Relaxed structures from a DFT study of the aqueous oxidation of the Si-Si bond of Si(SiH3)2F-SiH3 (a cluster model of silicon) by H2O2 with F⁻; 3 further explicit waters, its parts already together, multistep oxidation

They can include metastable forms and fragments. Learned potentials proposed many of the starting structures.

The products' complex (2 F, 17 H, 5 O and 4 Si atoms, charge -1, singlet), relaxed in B3LYP-D4 in a continuum of water:
28
pbc="F F F"
F 1.39 1.073 -2.48
Si 1.178 0.249 -0.937
Si 2.526 1.785 0.229
Si 1.915 -1.737 -1.964
Si -1.503 1 -2.176
O -1.757 1.13 1.5
O -0.487 0.561 -0.946
F 0.971 -0.628 0.651
O -1.016 -2.595 0.631
O 0.276 0.152 3.163
O -3.316 -1.107 1.283
H 1.771 2.388 1.365
H 3.04 2.908 -0.605
H 3.711 1.101 0.821
H 1.058 -2.06 -3.142
H 3.302 -1.561 -2.487
H 1.931 -2.939 -1.085
H -1.354 0.098 -3.342
H -1.279 2.403 -2.602
H -2.879 0.879 -1.637
H -1.112 0.89 2.202
H 0.653 -0.156 2.311
H -1.263 0.959 0.669
H -0.321 -1.909 0.658
H 0.893 0.83 3.477
H -1.841 -2.114 0.864
H -3.668 -1.34 2.156
H -2.82 -0.26 1.424

The reactants' complex (2 F, 17 H, 5 O and 4 Si atoms, charge -1, singlet), relaxed in B3LYP-D4 in a continuum of water:
28
pbc="F F F"
F 1.601 3.306 -1.598
Si 0.85 1.955 -0.912
Si -0.443 1.135 -2.688
Si -0.364 2.885 0.864
Si 2.664 0.602 -0.3
O 0.323 -0.775 2.494
O -0.925 -1.401 2.862
F -0.193 0.059 0.072
O -0.667 -3.698 1.48
O 0.032 -2.425 -0.823
O -2.845 -0.337 0.197
H -0.018 -0.235 -3.076
H -1.886 1.089 -2.331
H -0.305 2.005 -3.891
H -1.821 2.637 0.707
H -0.166 4.361 0.928
H 0.068 2.32 2.169
H 2.686 0.366 1.167
H 3.962 1.235 -0.671
H 2.601 -0.719 -0.98
H 0.128 -0.41 1.587
H -0.854 -2.293 2.419
H 0.077 -4.235 1.792
H -0.363 -3.308 0.619
H -0.017 -1.479 -0.537
H 0.955 -2.552 -1.092
H -3.203 0.07 -0.605
H -1.877 -0.159 0.147

An intermediate (2 F, 17 H, 5 O and 4 Si atoms, charge -1, singlet), relaxed in B3LYP-D4 in a continuum of water:
28
pbc="F F F"
F -0.56 -0.162 3.518
Si -0.29 0.16 1.792
Si 1.979 -0.435 1.97
Si -0.936 2.403 2.082
Si -1.901 -1.47 1.237
O -0.039 0.436 -0.151
O 0.971 1.454 -0.374
F -1.78 1.025 -1.658
O -1.47 -0.999 -3.484
O 2.511 0.233 -2.255
O 0.661 -1.739 -1.823
H 2.591 -0.897 0.696
H 2.141 -1.54 2.959
H 2.808 0.698 2.476
H 0.134 3.184 2.768
H -2.138 2.479 2.962
H -1.268 3.12 0.821
H -2.18 -1.643 -0.213
H -3.193 -1.145 1.906
H -1.465 -2.794 1.766
H -1.023 0.778 -0.962
H 1.571 1.02 -1.041
H -1.192 -0.624 -4.334
H -1.648 -0.221 -2.911
H 1.967 -0.593 -2.235
H 3.377 -0.027 -1.904
H 0.419 -1.103 -1.117
H -0.047 -1.598 -2.493
